- Ti4P3 (space group I-43d), (100) surface, ending in half a plane of Ti over P: r2SCAN meta-GGA WF 3.62 eV
- GeVO2 (space group R-3m), (01-12) surface, ending in O over GeV: r2SCAN meta-GGA WF 3.92 eV
- Rh₂CuGe(100) surface (space group Fm3̄m), CuGe termination above 2 Rh: r2SCAN meta-GGA WF 3.76 eV
- D022 TiAl₃(112) surface, TiAl₃ termination above TiAl₃: r2SCAN meta-GGA WF 4.21 eV
- Ti₆NbZn₅(001) surface (space group Cmmm), 3 Ti termination above NbZn₂: r2SCAN meta-GGA WF 3.76 eV
- UNiGa(101̄0) surface (space group P6̄2m), UNiGa termination above Ga: r2SCAN meta-GGA WF 3.18 eV
- SrPtAuAl₅(011) surface (space group Imm2), Al termination above Au: r2SCAN meta-GGA WF 4.48 eV
- Ba₂LaB₁₈(001) surface (space group P4/mmm), a half-occupied layer of Ba termination above B, 4 B, B and La: r2SCAN meta-GGA WF 2.57 eV
- Sc₃Cu₄Si₄(121) surface (space group Immm), Cu termination above Si: r2SCAN meta-GGA WF 4.32 eV
- Bi₄As₃S(100) surface (space group Pm), As termination above S: r²SCAN+rVV10 WF 5.14 eV
- Cr₃Co(100) surface (space group Pm3̄n), Cr₂Co termination above Cr: r2SCAN meta-GGA WF 4.70 eV
- Sc₂Al(112̄0) surface (space group P6₃/mmc), Sc₂Al termination above Sc₂Al: r2SCAN meta-GGA WF 3.72 eV
- Sc4GeTe4 (space group C2/m), (001) surface, ending in Te over Sc: r²SCAN+rVV10 WF 4.93 eV
- Ti₇TaN₈(100) surface (space group Fm3̄m), Ti₄N₄ termination above Ti₃TaN₄: r2SCAN meta-GGA WF 2.78 eV
- Ti₃Pt₄Bi₂Sb₂(101) surface (space group I4̄2m), Pt termination above Sb: r2SCAN meta-GGA WF 4.42 eV
- TmCo₄B(101̄1) surface (space group P6/mmm), Tm termination above Co: r2SCAN meta-GGA WF 3.39 eV
- ScPdGe(101̄0) surface (space group P6̄2m), a half-occupied layer of Pd termination above Ge: r2SCAN meta-GGA WF 4.19 eV
- SrCa19 (space group P4/mmm), (001) surface, ending in 2 Ca over 2 Ca, 2 Ca, 2 Ca, 2 Ca, 2 Ca, 2 Ca, 2 Ca and SrCa: r2SCAN meta-GGA WF 2.79 eV
- Y₃Mg₂TiS₈(0001) surface (space group R3̄m), a half-occupied layer of Ti termination above Mg: r2SCAN meta-GGA WF 4.31 eV
- ZrMnGe(001) surface (space group Pnma), Mn termination above Mn: r2SCAN meta-GGA WF 3.91 eV
- ZnVSF₅(100) surface (space group P1̄), F termination above F: r2SCAN meta-GGA WF 6.29 eV
- CuV₆O₁₅(001) surface (space group P1̄), Cu termination above 2 O: r2SCAN meta-GGA WF 6.31 eV
- CaZn₂Si₂(103) surface (space group I4/mmm), Zn termination above Si: r2SCAN meta-GGA WF 4.08 eV
- YNiCu₄(101̄0) surface (space group P6̄m2), YCu termination above Ni: r2SCAN meta-GGA WF 3.30 eV